According to r2SCAN+U, a random alloy of GdxCa1−xTiO3 (x = 0.375) (space group Pnma) has a mixing energy of -3.6 meV/atom, an interaction parameter of -0.077 eV per shared site, a net spin moment of 0.45 μB/atom, a density of 5.22 g/cm³ and a volume above Vegard's law of 0.1 %.
According to r2SCAN, a random alloy of BaSixGe1−xO3 (x = 0.125) (space group P212121) has a mixing energy of 1.2 meV/atom, an interaction parameter of 0.055 eV per shared site, a density of 4.94 g/cm³ and a volume above Vegard's law of 0.0 %.
According to r2SCAN, a random alloy of Zr(O1−xTex)2 (x = 0.031) (space group P21/c) (remark: The cell didn't keep the structure that is given, since its atoms moved up to 0.9 Å from their sites, so its values are those of a distorted form) has a mixing energy of 105.7 meV/atom, an interaction parameter of 5.236 eV per shared site, a density of 5.79 g/cm³ and a volume above Vegard's law of 2.0 %.
At the r2SCAN+U level, a random alloy of Sr3Fe3Nb0.8Sb0.2Si2O14 (space group P321) shows a mixing energy of -0.1 meV/atom, an interaction parameter of -0.014 eV per shared site, a net spin moment of 0.22 μB/atom, a density of 4.35 g/cm³ and a volume above Vegard's law of 0.0 %.
At the r2SCAN level, a random alloy of PdGe1−xSix (x = 0.75) (space group Pnma) shows a mixing energy of 3.8 meV/atom, an interaction parameter of 0.040 eV per shared site, a density of 8.00 g/cm³ and a volume above Vegard's law of 0.1 %.
According to r2SCAN+rVV10, a random alloy of InxAl1−xAs (x = 0.244) (space group F-43m) has a mixing energy of 7.8 meV/atom, an interaction parameter of 0.084 eV per shared site, a density of 4.29 g/cm³ and a volume above Vegard's law of -0.3 %.
According to r2SCAN, a random alloy of W1.25Nb3.75Si3 (space group I4/mcm) has a mixing energy of -3.4 meV/atom, an interaction parameter of -0.029 eV per shared site, a density of 8.86 g/cm³ and a volume above Vegard's law of -0.2 %.
According to r2SCAN+U, a random alloy of SrMoxRu1−xO3 (x = 0.75) (space group P4/mmm) has a mixing energy of -28.6 meV/atom, an interaction parameter of -0.762 eV per shared site, a net spin moment of 0.00 μB/atom, a density of 6.11 g/cm³ and a volume above Vegard's law of -0.5 %.
At the r2SCAN+rVV10 level, a random alloy of Cd0.25Mg0.75Se (space group P63mc) shows a mixing energy of 1.8 meV/atom, an interaction parameter of 0.020 eV per shared site, a density of 3.91 g/cm³ and a volume above Vegard's law of 0.0 %.
At the r2SCAN level, a random alloy of Pd2Ge0.238As0.762 (space group P-62m) shows a mixing energy of -5.2 meV/atom, an interaction parameter of -0.086 eV per shared site, a density of 10.28 g/cm³ and a volume above Vegard's law of -0.2 %.
According to r2SCAN, a random alloy of ScGdO3 (space group Ia-3) has a mixing energy of 43.8 meV/atom, an interaction parameter of 0.438 eV per shared site, a net spin moment of 0.00 μB/atom, a density of 6.05 g/cm³ and a volume above Vegard's law of 0.1 %.
At the r2SCAN+rVV10 level, a random alloy of Cu2CdGeTe3.6Se0.4 (space group I-42m) shows a mixing energy of 5.0 meV/atom, an interaction parameter of 0.111 eV per shared site, a density of 6.04 g/cm³ and a volume above Vegard's law of 0.0 %.
At the r2SCAN+rVV10 level, a random alloy of TixHf1−xTe2 (x = 0.476) (space group P-3m1) shows a mixing energy of 10.7 meV/atom, an interaction parameter of 0.128 eV per shared site, a density of 7.06 g/cm³ and a volume above Vegard's law of 0.0 %.
At the r2SCAN level, a random alloy of (ScxGd1−x)2O3 (x = 0.25) (space group Ia-3) shows a mixing energy of 33.0 meV/atom, an interaction parameter of 0.440 eV per shared site, a net spin moment of 0.00 μB/atom, a density of 6.91 g/cm³ and a volume above Vegard's law of 0.1 %.
According to r2SCAN, a random alloy of Cu2Cd0.75Zn0.25GeS4 (space group Pmn21) has a mixing energy of 2.4 meV/atom, an interaction parameter of 0.101 eV per shared site, a density of 4.57 g/cm³ and a volume above Vegard's law of 0.0 %.
At the r2SCAN+U level, a random alloy of ZnV0.5Fe1.5O4 (space group Fd-3m) shows a mixing energy of 3.0 meV/atom, an interaction parameter of 0.056 eV per shared site, a net spin moment of 0.00 μB/atom, a density of 5.27 g/cm³ and a volume above Vegard's law of 0.0 %.
According to r2SCAN, a random alloy of LaBiSn2O7 (space group Fd-3m) (remark: The cell didn't keep the structure that is given, since the atoms of one kind of site moved 0.26 Å together, so its values are those of a distorted form) has a mixing energy of -11.9 meV/atom, an interaction parameter of -0.262 eV per shared site, a density of 7.53 g/cm³ and a volume above Vegard's law of 1.0 %.
At the r2SCAN level, a random alloy of Al3BC3 (space group R-3m) (remark: The cell didn't keep the structure that is given, since its atoms lie 0.30 Å (rms) from their sites, so its values are those of a distorted form) shows a mixing energy of 81.4 meV/atom, an interaction parameter of 0.759 eV per shared site, a density of 2.92 g/cm³ and a volume above Vegard's law of 3.9 %.
At the r2SCAN level, a random alloy of WxMo1−xSi2 (x = 0.238) (space group I4/mmm) shows a mixing energy of -0.6 meV/atom, an interaction parameter of -0.011 eV per shared site, a density of 7.16 g/cm³ and a volume above Vegard's law of 0.0 %.
According to r2SCAN+rVV10, a random alloy of CdGe(As1−xPx)2 (x = 0.104) (space group I-42d) has a mixing energy of 1.5 meV/atom, an interaction parameter of 0.033 eV per shared site, a density of 5.49 g/cm³ and a volume above Vegard's law of 0.0 %.
At the r2SCAN level, a random alloy of Ca0.25Sr0.75Rh2Ge2 (space group I4/mmm) shows a mixing energy of 3.1 meV/atom, an interaction parameter of 0.083 eV per shared site, a density of 7.56 g/cm³ and a volume above Vegard's law of -0.1 %.
According to r2SCAN, a random alloy of Ta3.75V1.25Ge3 (space group I4/mcm) has a mixing energy of 21.3 meV/atom, an interaction parameter of 0.181 eV per shared site, a net spin moment of 0.00 μB/atom, a density of 12.57 g/cm³ and a volume above Vegard's law of 0.5 %.
At the r2SCAN level, a random alloy of Ta0.75Nb2.25B2 (space group P4/mbm) shows a mixing energy of -0.1 meV/atom, an interaction parameter of -0.001 eV per shared site, a density of 9.61 g/cm³ and a volume above Vegard's law of 0.0 %.
At the r2SCAN level, a random alloy of Cu2Hg0.25Fe0.75SiS4 (space group Pmn21) shows a mixing energy of 2.9 meV/atom, an interaction parameter of 0.125 eV per shared site, a net spin moment of 0.00 μB/atom, a density of 4.28 g/cm³ and a volume above Vegard's law of 0.0 %.
According to r2SCAN, a random alloy of Cu2ZnSiSe0.417S3.583 (space group Pmn21) has a mixing energy of 2.9 meV/atom, an interaction parameter of 0.062 eV per shared site, a density of 4.19 g/cm³ and a volume above Vegard's law of 0.0 %.
At the r2SCAN level, a random alloy of MoxW1−xB (x = 0.5) (space group Cmcm) shows a mixing energy of -6.8 meV/atom, an interaction parameter of -0.054 eV per shared site, a density of 12.12 g/cm³ and a volume above Vegard's law of 0.0 %.
According to r2SCAN, a random alloy of Cu2Mg0.25Mn0.75SiSe4 (space group Pmn21) has a mixing energy of 0.1 meV/atom, an interaction parameter of 0.006 eV per shared site, a net spin moment of 0.00 μB/atom, a density of 4.95 g/cm³ and a volume above Vegard's law of -0.1 %.
At the r2SCAN level, a random alloy of AgAl(S1−xSex)2 (x = 0.75) (space group I-42d) shows a mixing energy of 3.9 meV/atom, an interaction parameter of 0.042 eV per shared site, a density of 4.72 g/cm³ and a volume above Vegard's law of -0.1 %.
According to r2SCAN, a random alloy of BaxCa1−xMoO4 (x = 0.35) (space group I41/a) has a mixing energy of 22.5 meV/atom, an interaction parameter of 0.593 eV per shared site, a density of 4.54 g/cm³ and a volume above Vegard's law of 0.3 %.
According to r2SCAN, a random alloy of Zr5Ge2.25Pt0.75 (space group P63/mcm) has a mixing energy of 33.3 meV/atom, an interaction parameter of 0.473 eV per shared site, a density of 7.97 g/cm³ and a volume above Vegard's law of 0.4 %.
According to r2SCAN, a random alloy of La2Sn0.5Zr1.5O7 (space group Fd-3m) has a mixing energy of 1.1 meV/atom, an interaction parameter of 0.031 eV per shared site, a density of 6.19 g/cm³ and a volume above Vegard's law of 0.0 %.
At the r2SCAN level, a random alloy of TaSbO5 (space group C2/c) shows a mixing energy of -11.9 meV/atom, an interaction parameter of -0.166 eV per shared site, a density of 7.72 g/cm³ and a volume above Vegard's law of 0.0 %.